With r2SCAN, we obtain for Ag<sub>2</sub>CdGeS<sub>4</sub> (space group Pmn2<sub>1</sub>, #31) a temperature derivative of the valence band maximum energy at 300 K without thermal expansion of 0.07 meV/K, a shift of the valence band top due to zero-point vibrations in a fixed cell of 43 meV and an electron–phonon renormalisation of the valence band maximum at 300 K with fixed lattice parameters of 49 meV.